When a surface Si atom (bonded to 3 Co and 3 Si, and to Cl of the adsorbate; level with the adsorbate-free surface's top heavy atom) beside reacted Si2Cl6 (split into Cl5Si2 (on Co) and Cl (on Co and Si)) on clean Si-Co-Si trilayer-terminated CoSi2(111) (surface concentration Γ = 0.91 nm⁻²) is calculated with r2SCAN+rVV10 (remark: other products may be lower), the shortest bond length Si-Co is 2.21 Å, the longest bond length Si-Co is 2.33 Å, the shortest bond length Si-Si is 2.58 Å, the longest bond length Si-Si is 2.61 Å and the bond length Si-Cl (to the adsorbate) is 2.17 Å.